{"formula": "GaAsSb (Sb content 68.75%)/GaAsSb (Sb content 43.75%) heterojunction grown on InP(001)", "xc": "HSE06 + spin-orbit coupling", "electron barrier from GaAs0.3125Sb0.6875 into GaAs0.5625Sb0.4375 [eV]": -0.174, "hole barrier from GaAs0.3125Sb0.6875 into GaAs0.5625Sb0.4375 [eV]": 0.213, "calculated E_g(GaAs0.3125Sb0.6875) [eV]": 0.652, "calculated E_g(GaAs0.5625Sb0.4375) [eV]": 0.690}
{"formula": "F as an interstitial at the interface of Y3Si5(0001) on Si(111)", "case": "1.3×10¹⁴ per cm²", "xc": "r²SCAN", "remark": "an idealized interface; this method failed its lab check", "Φ_Bn [eV]": 0.09, "hole barrier height [eV]": 0.69}